Computed values

| crystal | system | functional | remark | oxygen-17 quadrupolar coupling C_Q [MHz] | EFG tensor asymmetry |
|---|---|---|---|---|---|
| amorphous InGaZnO4 (cooled at 270 K/ps) | O atom (bonded to 2 In and 1 Zn at 1.86 to 2.08 Å), defect-free, quenched sample 2 | r2SCAN | such values missed their lab check; a learned potential made the glass | 4.66 | 0.21 |